Compound  Symmetry  Theory  Doping-limit window width [eV]
KLa2AgTe4  P21/c  derived from HSE06, and from the study of doping limits (r2SCAN+rVV10, against HSE06's band edges)  0.53
Li2MgAl4Te8  P-4  derived from HSE06, and from the study of doping limits (r2SCAN+rVV10, against HSE06's band edges)  0.31